We ran HSE06@PBE on GaLiCs₂H₄F₂ (space group C2/m, No. 12) (uniaxial [001] strain of -1%) and found that its calculated bandgap is 3.6 eV.

We ran DFT-PBE on Mg3Cd5 (space group P3m1) and found that its calculated bandgap is 0.0 eV.

We ran DFT-PBE on Sn₂CaBaO₆ (space group Fm3̄m, No. 225) (remark: doubtful) and found that its calculated bandgap is 0.8 eV.

When Zn₄Cd₃MgO₈ (space group P3m1, No. 156) ((0001) plane strained biaxially by +2.25%) is calculated with DFT-PBEsol, the calculated bandgap is 0.0 eV.

When Ru₂PdSi₃ (space group P4mm, No. 99) is calculated with DFT (LDA), the calculated bandgap is 0.0 eV.

We ran DFT (LDA) on Mo₄SeTe₇ (space group P3m1, No. 156) and found that its calculated bandgap is 0.5 eV.

We ran hybrid DFT (HSE06) on a free-standing 2D crystal of diarsenic tritelluride (uniaxial ε = -1.5% along the shortest lattice translation) and found that its calculated bandgap is 1.1 eV.

We ran DFT-PBEsol on GaH₂F (space group P4/mmm, No. 123) and found that its calculated bandgap is 0.0 eV.

We ran HSE06@PBE on Al₃BN₄ (space group P4̄3m, No. 215) ((001) plane strained biaxially by +1.2%) and found that its calculated bandgap is 4.5 eV.

When lisitsynite (KBSi₂O₆) is calculated with HSE03, the calculated bandgap is 7.1 eV.

When Al₂Cu₂Se₃Te (space group C2, No. 5) (uniaxial [100] strain of +1.6%) is calculated with hybrid DFT (HSE06), the calculated bandgap is 1.9 eV.

We ran DFT-PBE on double perovskite TiCa₂SiO₆ (uniaxial [001] strain of -1.2%) and found that its calculated bandgap is 2.4 eV.